| Crystal | Space group | System | Theory | Result |
|---|---|---|---|---|
| 3C-SiC | - | B_{C}-N_{C} pair, 3C polytype, charge +1, spin 1/2, about Cs symmetry, nucleus: C with 4 Si at 1.87 to 1.89 Å, 3.1 Å from the atom with the most spin, mean of 2 alike | DD-PBE0 on HSE06 geometries | A_iso(¹³C) 2.10 MHz; ¹³C anisotropic hyperfine parameter b (A∥ = a + 2b) 2.51 MHz; local spin population from Voronoi analysis 0.022 electrons |
| cubic C | No. 227 | B_{C}-O_{C} pair, charge 0, spin 1/2, about Cs symmetry, nucleus: C with 3 C at 1.48 Å, with the most spin | HSE06 hybrid DFT | A_iso(¹³C) 157 MHz; ¹³C anisotropic hyperfine parameter b (A∥ = a + 2b) 79.4 MHz; local spin population from Voronoi analysis 0.678 electrons; PAW-sphere s spin population of the atom 0.036 electrons; integrated p spin density inside the atomic PAW sphere 0.434 electrons |